1. Cs₂MnF₄ (I4/mmm, tetragonal): SevenNet-0 (machine-learned potential) stiffness matrix element C44 12.14 GPa, isotropic Poisson ratio (VRH) 0.284, vL (polycrystal) 3.311 km/s, transverse acoustic velocity vT in polycrystalline form 1.817 km/s, Debye temperature (elastic) 218.9 K
2. BaGeAs₂O₈ (C2/m, monoclinic): PBEsol arithmetic mean of the Voigt and Reuss shear moduli 42.27 GPa, E_Hill 104.2 GPa, isotropic Poisson ratio (VRH) 0.233, vL (polycrystal) 5.029 km/s, transverse acoustic velocity vT in polycrystalline form 2.967 km/s
3. BaSbAs (P2₁/m, monoclinic): TM (remark: doubtful: it includes the strain energy of another functional's geometry) formation energy from the elements -0.86 eV atom⁻¹
4. Pb₂GeO₄ (I4/mmm, tetragonal): LDA median of the optical transition energies 5.542 eV